Computed values

α-cristobalite SiO2(101) with 4.9 single silanols per nm², band of the O-H stretch of OH bonded to Hf (the higher in wavenumber of 2 such; one mode per cell) at the reacting site after the step Hf-O-H* + SiMe3(NMe2) → Hf-O-SiMe3* + HNMe2 (earlier: HfCl4 binds at O-H and loses Cl as HCl, then H2O replaces the grafted group's Cl with OH, releasing HCl (three times)), 1.6 nm² cell
functional: PBEsol
remark: another conformer than in r2SCAN+rVV10; the product may have lower forms
average interatomic distance in the bonds that stretch: 0.969 Å